Calculated properties

r2SCAN gives LiNiAsO4 (Pnma) a density of 4.63 g/cm³, an energy above competing phases of 8 meV/atom and a cohesive energy of 4.53 eV/atom.
r2SCAN+rVV10 gives TeO₂ (P4₃2₁2) a density of 6.06 g/cm³, an energy above competing phases of -63 meV/atom and a cohesive energy of 3.84 eV/atom. In the lab, TeO2 (P43212) shows a density of 6 g/cm³ (paratellurite, 293 K) and a cohesive energy of 241.8 kcal/mol.
r2SCAN predicts that Sr8Cu4Al28C (Pmm2) (no spin) has a density of 3.30 g/cm³, a cohesive energy of 3.56 eV/atom and a states at Fermi level of 0.30 per eV per atom.
r2SCAN+rVV10 gives CuZn₂AlSe₄ (I-4) a density of 5.09 g/cm³, an energy above competing phases of 2 meV/atom and a cohesive energy of 3.54 eV/atom.